Crystal & System & Functional & Remark & Quadrupole coupling C_Q of ¹⁷O [MHz] & Field-gradient asymmetry η \\
\hline
melt-quenched amorphous InGaZnO$_4$ (quench rate 270 K/ps) & O atom (bonded to 2 In and 1 Ga at 1.86 to 2.11 Å), quenched sample no. 3, free of defects & DFT-r2SCAN & such values missed their lab check; a learned potential made the glass & 4.43 & 0.88 \\